DFT results

compound & symmetry & method & film's extinction coefficient k at 365 nm & film's refractive index n at 365 nm \\
\hline
Au & Pm-3n & r2SCAN, with independent particles & 2.25 & 1.90 \\
NiSc$_{6}$Te$_{2}$ & P$\bar{6}$2m, hexagonal & r2SCAN, with independent particles & 2.17 & 2.40 \\
GaPd$_{2}$Te & P2$_{1}$/c, monoclinic & r2SCAN+rVV10, with independent particles & 2.46 & 2.29 \\
Fe$_{2}$O$_{5}$Te & P2$_{1}$/c, monoclinic & r2SCAN+U with the gap of HSE06, with independent particles & 0.05 & 2.71 \\
Fe2CoAl & Immm & r2SCAN, with independent particles & 2.52 & 2.31 \\
G-phase Co$_{16}$Nb$_{6}$Ge$_{7}$ & - & r2SCAN, with independent particles & 2.91 & 2.50 \\
SrZnSb2 & Pnma & r2SCAN, with independent particles & 2.65 & 3.00 \\
TiMoAs2 & P-3m1 & r2SCAN, with independent particles & 2.19 & 2.47 \\